Simulation summary

At the r²SCAN+U+rVV10 level, Cl<sub>6</sub>FeK<sub>3</sub>Na (C2/m) (remark: elastically unstable) shows a second-order elastic constant C<sub>46</sub> of -0.7 GPa.
According to r²SCAN, BaPdZnGa (R3m) has a second-order elastic constant C<sub>11</sub> of 114 GPa, a second-order elastic constant C<sub>12</sub> of 53.9 GPa, a second-order elastic constant C<sub>13</sub> of 22.3 GPa, a second-order elastic constant C<sub>33</sub> of 81.2 GPa, a second-order elastic constant C<sub>44</sub> of 9.2 GPa and a second-order elastic constant C<sub>14</sub> of -2.0 GPa.
According to r²SCAN, InRhSn (F-43m) has a second-order elastic constant C<sub>11</sub> of 159 GPa, a second-order elastic constant C<sub>12</sub> of 90.6 GPa and a second-order elastic constant C<sub>44</sub> of 36.7 GPa.
At the r²SCAN+rVV10 level, AuAsTe2 (P2) shows a second-order elastic constant C<sub>46</sub> of 5.2 GPa.